First-principles data

Al–Y co-doped polar o-phase Hf0.5Zr0.5O2 (Pca2_1) with Al on 3.12% and Y on 3.12% of cation sites, compensated by vacancies on 1.56% of O sites, stress-free, one quasi-random Hf15Zr15AlYO63 cell, single domain, axis 1 the long one and 3 along the polarization as counted from fluorite; DFT-LDA (remark: not checked against measurements); stiffness tensor element c11 374 GPa; stiffness tensor element c22 391 GPa; stiffness tensor element c33 386 GPa; stiffness tensor element c23 134 GPa; stiffness tensor element c13 122 GPa; stiffness tensor element c12 153 GPa
wurtzite GaN with Yb on 33.3% of the cation sites, stress-free, one quasi-random Ga32Yb16N48 cell, single domain; r2SCAN+rVV10 (remark: not checked against measurements); stiffness tensor element c11 254 GPa; stiffness tensor element c12 134 GPa; stiffness tensor element c13 122 GPa; stiffness tensor element c33 220 GPa; stiffness tensor element c44 69 GPa
polar orthorhombic (Pca21) Hf0.5Zr0.5O2 with Mg on 3.12% of the cation sites and compensating vacancies on 1.56% of the O sites, (111) film at +2% biaxial strain, one quasi-random Zr16Hf15MgO63 cell, single domain, axis 1 the long one and 3 along the polarization as counted from fluorite; GGA-PBEsol (remark: not checked against measurements); stiffness tensor element c11 280 GPa; stiffness tensor element c22 357 GPa; stiffness tensor element c33 361 GPa; stiffness tensor element c23 112 GPa; stiffness tensor element c13 79 GPa; stiffness tensor element c12 101 GPa
ZrO2 (polar orthorhombic Pca2₁) doped with Mg on 3.12% of the cation sublattice and charge-balanced by vacancies on 1.56% of O sites, (111) film at +2% biaxial strain, one quasi-random Zr31MgO63 cell, single domain, axis 1 the long one and 3 along the polarization as counted from fluorite; DFT-LDA (remark: not checked against measurements); stiffness tensor element c11 302 GPa; stiffness tensor element c22 373 GPa; stiffness tensor element c33 374 GPa; stiffness tensor element c23 123 GPa; stiffness tensor element c13 96 GPa; stiffness tensor element c12 123 GPa
wurtzite AlN with Zn on 16.7% of the cation sites and Hf on 16.7% of the cation sites, (0001) film at -2% biaxial strain, one quasi-random Al32Zn8Hf8N48 cell, single domain; r²SCAN (remark: not checked against measurements); stiffness tensor element c11 341 GPa; stiffness tensor element c12 158 GPa; stiffness tensor element c13 125 GPa; stiffness tensor element c33 312 GPa; stiffness tensor element c44 85 GPa
Gd–Ti co-doped polar o-phase ZrO2 (Pca2_1) with Gd on 6.25% and Ti on 3.12% of cation sites, compensated by vacancies on 1.56% of O sites, stress-free, one quasi-random Zr29Gd2TiO63 cell, single domain, axis 1 the long one and 3 along the polarization as counted from fluorite; DFT-LDA (remark: not checked against measurements); stiffness tensor element c11 373 GPa; stiffness tensor element c22 383 GPa; stiffness tensor element c33 377 GPa; stiffness tensor element c23 137 GPa; stiffness tensor element c13 131 GPa; stiffness tensor element c12 160 GPa
wurtzite-structure AlN containing 16.7 at.% magnesium and 16.7 at.% zirconium relative to total cations, (0001) film at -1% biaxial strain, one quasi-random Al32Mg8Zr8N48 cell, single domain; r2SCAN+rVV10 (remark: not checked against measurements); stiffness tensor element c11 315 GPa; stiffness tensor element c12 148 GPa; stiffness tensor element c13 123 GPa; stiffness tensor element c33 258 GPa; stiffness tensor element c44 91 GPa
polar orthorhombic (Pca21) HfO2 with Y on 12.5% of the cation sites and compensating vacancies on 3.12% of the O sites, stress-free, one quasi-random Hf28Y4O62 cell, single domain, axis 1 the long one and 3 along the polarization as counted from fluorite; r2SCAN+rVV10 (remark: not checked against measurements); stiffness tensor element c11 347 GPa; stiffness tensor element c22 387 GPa; stiffness tensor element c33 391 GPa; stiffness tensor element c23 134 GPa; stiffness tensor element c13 116 GPa; stiffness tensor element c12 150 GPa
wurtzite GaN with Ca on 8.33% of the cation sites and Zr on 8.33% of the cation sites, (0001) film at +2% biaxial strain, one quasi-random Ga40Ca4Zr4N48 cell, single domain; r²SCAN (remark: not checked against measurements); stiffness tensor element c11 268 GPa; stiffness tensor element c12 107 GPa; stiffness tensor element c13 97 GPa; stiffness tensor element c33 262 GPa; stiffness tensor element c44 85 GPa
polar orthorhombic (Pca21) ZrO2 with S on 3.12% of the anion sites, stress-free, Zr32O62S2 cell, single domain, axis 1 the long one and 3 along the polarization as counted from fluorite; r2SCAN+rVV10 (remark: not checked against measurements); stiffness tensor element c11 369 GPa; stiffness tensor element c22 352 GPa; stiffness tensor element c33 334 GPa; stiffness tensor element c23 122 GPa; stiffness tensor element c13 106 GPa; stiffness tensor element c12 155 GPa
polar orthorhombic (Pca21) Hf0.5Zr0.5O2 with Ge on 6.25% of the cation sites, (111) film at -1% biaxial strain, one quasi-random Hf15Zr15Ge2O64 cell, single domain, axis 1 the long one and 3 along the polarization as counted from fluorite; DFT-LDA (remark: not checked against measurements); stiffness tensor element c11 382 GPa; stiffness tensor element c22 395 GPa; stiffness tensor element c33 389 GPa; stiffness tensor element c23 140 GPa; stiffness tensor element c13 127 GPa; stiffness tensor element c12 157 GPa
Hf0.5Zr0.5O2 in the polar orthorhombic Pca2_1 phase, (101) film at +3% biaxial strain, one quasi-random Hf16Zr16O64 cell, single domain, axis 1 the long one and 3 along the polarization as counted from fluorite; GGA-PBEsol (remark: not checked against measurements); stiffness tensor element c11 230 GPa; stiffness tensor element c22 354 GPa; stiffness tensor element c33 350 GPa; stiffness tensor element c23 95 GPa; stiffness tensor element c13 53 GPa; stiffness tensor element c12 53 GPa
Pca2₁ Hf0.5Zr0.5O2 with In on 12.5% and Nb on 12.5% of the cation sites, stress-free, one quasi-random Hf12Zr12In4Nb4O64 cell, single domain, axis 1 the long one and 3 along the polarization as counted from fluorite; GGA-PBEsol (remark: not checked against measurements); stiffness tensor element c11 310 GPa; stiffness tensor element c22 361 GPa; stiffness tensor element c33 351 GPa; stiffness tensor element c23 122 GPa; stiffness tensor element c13 90 GPa; stiffness tensor element c12 124 GPa
wurtzite-structure AlN containing 4.17 at.% zinc and 2.08 at.% tantalum relative to total cations, stress-free, one quasi-random Al45Zn2TaN48 cell, single domain; DFT-LDA (remark: not checked against measurements); stiffness tensor element c11 381 GPa; stiffness tensor element c12 144 GPa; stiffness tensor element c13 116 GPa; stiffness tensor element c33 351 GPa; stiffness tensor element c44 109 GPa
wurtzite AlN with Zn on 8.33% of the cation sites and Ti on 8.33% of the cation sites, stress-free, one quasi-random Al40Zn4Ti4N48 cell, single domain; r2SCAN+rVV10 (remark: not checked against measurements); stiffness tensor element c11 373 GPa; stiffness tensor element c12 145 GPa; stiffness tensor element c13 116 GPa; stiffness tensor element c33 331 GPa; stiffness tensor element c44 110 GPa
Hf0.5Zr0.5O2 (polar orthorhombic Pca2₁) doped with Sr on 3.12% of the cation sublattice and charge-balanced by vacancies on 1.56% of O sites, (001) film at 0% biaxial strain, one quasi-random Zr16Hf15SrO63 cell, single domain, axis 1 the long one and 3 along the polarization as counted from fluorite; GGA-PBEsol (remark: not checked against measurements); stiffness tensor element c11 360 GPa; stiffness tensor element c22 364 GPa; stiffness tensor element c33 360 GPa; stiffness tensor element c23 122 GPa; stiffness tensor element c13 114 GPa; stiffness tensor element c12 143 GPa
ZrO2 (polar orthorhombic Pca2₁) doped with La on 6.25% of the cation sublattice and charge-balanced by vacancies on 1.56% of O sites, (111) film at -2% biaxial strain, one quasi-random Zr30La2O63 cell, single domain, axis 1 the long one and 3 along the polarization as counted from fluorite; r2SCAN+rVV10 (remark: not checked against measurements); stiffness tensor element c11 377 GPa; stiffness tensor element c22 358 GPa; stiffness tensor element c33 363 GPa; stiffness tensor element c23 123 GPa; stiffness tensor element c13 127 GPa; stiffness tensor element c12 155 GPa
wurtzite AlN with Hf on 2.08% of the cation sites and C on 2.08% of the anion sites, stress-free, one quasi-random Al47HfCN47 cell, single domain; r²SCAN (remark: not checked against measurements); stiffness tensor element c11 399 GPa; stiffness tensor element c12 141 GPa; stiffness tensor element c13 106 GPa; stiffness tensor element c33 368 GPa; stiffness tensor element c44 123 GPa
wurtzite-structure AlN containing 8.33 at.% magnesium and 8.33 at.% hafnium relative to total cations, (0001) film at 0% biaxial strain, one quasi-random Al40Mg4Hf4N48 cell, single domain; DFT-LDA (remark: not checked against measurements); stiffness tensor element c11 349 GPa; stiffness tensor element c12 146 GPa; stiffness tensor element c13 122 GPa; stiffness tensor element c33 290 GPa; stiffness tensor element c44 104 GPa
polar orthorhombic (Pca21) HfO2 with Ti on 6.25% of the cation sites, (111) film at -1% biaxial strain, one quasi-random Hf30Ti2O64 cell, single domain, axis 1 the long one and 3 along the polarization as counted from fluorite; r2SCAN+rVV10 (remark: not checked against measurements); stiffness tensor element c11 424 GPa; stiffness tensor element c22 421 GPa; stiffness tensor element c33 406 GPa; stiffness tensor element c23 136 GPa; stiffness tensor element c13 124 GPa; stiffness tensor element c12 166 GPa
nitrogen-doped polar orthorhombic Hf0.5Zr0.5O2 (space group Pca2_1), N on 3.12% of anion sites, compensating V_O on 1.56% of O sites, (001) film at 0% biaxial strain, one quasi-random Hf16Zr16O61N2 cell, single domain, axis 1 the long one and 3 along the polarization as counted from fluorite; r2SCAN+rVV10 (remark: not checked against measurements); stiffness tensor element c11 394 GPa; stiffness tensor element c22 399 GPa; stiffness tensor element c33 402 GPa; stiffness tensor element c23 135 GPa; stiffness tensor element c13 120 GPa; stiffness tensor element c12 155 GPa
polar orthorhombic (Pca21) ZrO2 with Ti on 9.38% of the cation sites, stress-free, one quasi-random Zr29Ti3O64 cell, single domain, axis 1 the long one and 3 along the polarization as counted from fluorite; DFT-LDA (remark: not checked against measurements); stiffness tensor element c11 333 GPa; stiffness tensor element c22 375 GPa; stiffness tensor element c33 355 GPa; stiffness tensor element c23 114 GPa; stiffness tensor element c13 88 GPa; stiffness tensor element c12 128 GPa
ZrO2 (polar orthorhombic Pca2₁) doped with Zn on 3.12% of the cation sublattice and charge-balanced by vacancies on 1.56% of O sites, (111) film at +2% biaxial strain, one quasi-random Zr31ZnO63 cell, single domain, axis 1 the long one and 3 along the polarization as counted from fluorite; r²SCAN (remark: not checked against measurements); stiffness tensor element c11 237 GPa; stiffness tensor element c22 351 GPa; stiffness tensor element c33 359 GPa; stiffness tensor element c23 111 GPa; stiffness tensor element c13 62 GPa; stiffness tensor element c12 82 GPa
Pca2₁ HfO2 with Y on 6.25% and Nb on 6.25% of the cation sites, (001) film at -2% biaxial strain, one quasi-random Hf28Y2Nb2O64 cell, single domain, axis 1 the long one and 3 along the polarization as counted from fluorite; DFT-LDA (remark: not checked against measurements); stiffness tensor element c11 478 GPa; stiffness tensor element c22 419 GPa; stiffness tensor element c33 427 GPa; stiffness tensor element c23 160 GPa; stiffness tensor element c13 160 GPa; stiffness tensor element c12 215 GPa
wurtzite GaN with B on 6.25% of the cation sites, stress-free, one quasi-random Ga45B3N48 cell, single domain; DFT-LDA (remark: not checked against measurements); stiffness tensor element c11 382 GPa; stiffness tensor element c12 141 GPa; stiffness tensor element c13 103 GPa; stiffness tensor element c33 425 GPa; stiffness tensor element c44 102 GPa
wurtzite Al0.67Sc0.33N with P on 4.17% of the anion sites, stress-free, one quasi-random Al32Sc16P2N46 cell, single domain; GGA-PBEsol (remark: not checked against measurements); stiffness tensor element c11 284 GPa; stiffness tensor element c12 145 GPa; stiffness tensor element c13 119 GPa; stiffness tensor element c33 211 GPa; stiffness tensor element c44 88 GPa
ZrO2 (polar orthorhombic Pca2₁) doped with Ca on 3.12% of the cation sublattice and charge-balanced by vacancies on 1.56% of O sites, (111) film at -2% biaxial strain, one quasi-random Zr31CaO63 cell, single domain, axis 1 the long one and 3 along the polarization as counted from fluorite; GGA-PBEsol (remark: not checked against measurements); stiffness tensor element c11 389 GPa; stiffness tensor element c22 373 GPa; stiffness tensor element c33 359 GPa; stiffness tensor element c23 129 GPa; stiffness tensor element c13 133 GPa; stiffness tensor element c12 167 GPa
indium-doped wurtzite Al0.83Sc0.17N (8.33% of cation sites), stress-free, one quasi-random Al36Sc8In4N48 cell, single domain; GGA-PBEsol (remark: not checked against measurements); stiffness tensor element c11 312 GPa; stiffness tensor element c12 139 GPa; stiffness tensor element c13 120 GPa; stiffness tensor element c33 262 GPa; stiffness tensor element c44 92 GPa
charge-compensated wurtzite Al0.75Sc0.25N with 4.17% of the cation sites and 4.17% of the N sites vacant, stress-free, one quasi-random Al34Sc12N46 cell, single domain; r²SCAN; stiffness tensor element c11 289 GPa; stiffness tensor element c12 139 GPa; stiffness tensor element c13 108 GPa; stiffness tensor element c33 174 GPa; stiffness tensor element c44 97 GPa
ZrO2 (polar orthorhombic Pca2₁) doped with Y on 6.25% of the cation sublattice and charge-balanced by vacancies on 1.56% of O sites, (111) film at -3% biaxial strain, one quasi-random Zr30Y2O63 cell, single domain, axis 1 the long one and 3 along the polarization as counted from fluorite; GGA-PBEsol (remark: not checked against measurements); stiffness tensor element c11 387 GPa; stiffness tensor element c22 381 GPa; stiffness tensor element c33 368 GPa; stiffness tensor element c23 133 GPa; stiffness tensor element c13 155 GPa; stiffness tensor element c12 186 GPa
wurtzite-type Al0.67Sc0.33N substituted with magnesium on 12.5% of the cation sites and compensating nitrogen vacancies on 4.17% of the nitrogen sites, stress-free, one quasi-random Al26Sc16Mg6N46 cell, single domain; r²SCAN (remark: not checked against measurements); stiffness tensor element c11 260 GPa; stiffness tensor element c12 130 GPa; stiffness tensor element c13 116 GPa; stiffness tensor element c33 158 GPa; stiffness tensor element c44 95 GPa
Hf0.5Zr0.5O2 (polar orthorhombic Pca2₁) doped with Co on 3.12% of the cation sublattice and charge-balanced by vacancies on 1.56% of O sites, stress-free, one quasi-random Zr16Hf15CoO63 cell, single domain, axis 1 the long one and 3 along the polarization as counted from fluorite; r²SCAN (remark: not checked against measurements); stiffness tensor element c11 349 GPa; stiffness tensor element c22 385 GPa; stiffness tensor element c33 388 GPa; stiffness tensor element c23 126 GPa; stiffness tensor element c13 104 GPa; stiffness tensor element c12 133 GPa